Computed values

## AlIn₄N₄As (I-4m2, tetragonal)
HSE06 hybrid DFT results
calculated band gap: 0.00 eV

## Ir₇Nb₅ (Pmm2, orthorhombic), -1.2% uniaxial strain along [010]
CHGNet 0.3.0 (machine-learned potential) results
remark: doubtful: it relaxed to a cell whose proportions differ from the given one's by over 8%
volume: 16.1 Å³/atom

## Sn2TiS6 (P-31m)
optPBE-vdW results
elastic constant C44: 6.47 GPa
Poisson's ratio (Hill average): 0.267

## Al₃Rh (P6₃/mmc, hexagonal)
r2SCAN meta-GGA results
lattice constant a: 4.254 Å
lattice constant c: 7.739 Å
density: 5.035 g/cm³
mean distance to the nearest neighbour: 2.501 Å

## AuCuBa₄As₂ (P4/mmm, tetragonal)
HSE06 hybrid DFT results
lattice constant a: 5.630 Å
lattice constant c: 7.973 Å
density: 6.305 g/cm³
mean distance to the nearest neighbour: 3.449 Å

## AuCl3 (P21/c), +3% biaxial strain in the (001) plane, other dimensions held
DFT-LDA results
calculated smallest direct gap: 1.038 eV

## Ta₄Te₇S (Pm, monoclinic), +3% biaxial strain in the (001) plane
rev-vdW-DF2 results
density of states within about 0.4 eV of the Fermi level: 0.564 states/eV per atom
energy relative to the unstrained cell: 18.81 meV/atom
mean in-plane stress, positive in tension: 3.790 GPa

## Ga₃AlPBi₃ (Pmm2, orthorhombic)
r2SCAN meta-GGA results
density: 6.460 g/cm³
mean distance to the nearest neighbour: 2.624 Å
lattice constant a: 4.315 Å
lattice constant b: 4.335 Å
lattice constant c: 12.29 Å
mean distance from the Bi site to its 4 nearest neighbours: 2.712 Å

## CrNiSb₂ (P6₃/mmc, hexagonal)
r2SCAN meta-GGA results
remark: not the ground state
volume: 19.9 Å³/atom

## RuTiBaO₆ (P312, trigonal)
HSE06 hybrid DFT results
largest spin moment on one atom: 1.589 μB

## In₂CaSiO₆ (Cc, monoclinic), at 2 GPa
HSE06 hybrid DFT results
calculated band gap: 3.79 eV

## Sn₃Zn₃Se₅Te (C2/m, monoclinic)
r2SCAN meta-GGA results
calculated band gap: 0.00 eV

## ReO3-type ScF₃, -3% uniaxial strain along [110], other dimensions held
DFT (PBEsol) results
mean distance to the nearest neighbour: 1.991 Å
shortest distance from Sc to its first shell of neighbours: 1.983 Å
longest distance from Sc to its first shell of neighbours: 2.013 Å

## rock-salt CrC, -1% biaxial strain in the (001) plane
r2SCAN meta-GGA results
density of states within about 0.2 eV of the Fermi level: 0.437 states/eV per atom
mean Fermi velocity: 2.802 10⁵ m/s

## wurtzite CdS, -0.5% uniaxial strain along [1-100]
HSE06 hybrid DFT results
calculated band gap: 2.18 eV
measured: unstrained CdS (P63mc): band gap = 2.42 eV (bulk)

## Cd₆S₂SeTe₃ (P3m1, trigonal), -1% uniaxial strain along [0001]
SOGGA11-X results
calculated smallest direct gap: 2.546 eV

## PbAu₃Sr (P4/nmm, tetragonal)
DFT (PBEsol) results
volume: 24.2 Å³/atom

## ZnRu (Pm-3m, cubic)
vdW-DF-cx results
density of states within about 0.2 eV of the Fermi level: 1.386 states/eV per atom
mean Fermi velocity: 3.784 10⁵ m/s
spin polarisation near the Fermi level: -7.56 %
largest spin moment on one atom: 0.574 μB

## AgLuTeSe (P2/m, monoclinic)
DFT (PBEsol) results
mean electron effective mass: 0.25 m_e

## K₂RbP (Pm-3m, cubic)
r2SCAN meta-GGA results
density of states within about 0.4 eV of the Fermi level: 0.447 states/eV per atom
energy relative to the Fm-3m order: 230.4 meV/atom

## In₄BaAs₂ (C2/m, monoclinic)
r2SCAN meta-GGA results
density of states within about 0.2 eV of the Fermi level: 0.379 states/eV per atom

## rutile VO₂, spins parallel
MS-PBEl results
net magnetic moment: 0.33 μB/atom

## AlInN₂ (Pmc2₁, orthorhombic)
r2SCAN meta-GGA results
mean electron effective mass: 0.20 m_e

## InGa₆As₅Bi₂ (Imm2, orthorhombic)
PET-MAD-S 1.6 (machine-learned potential) results
volume: 26.0 Å³/atom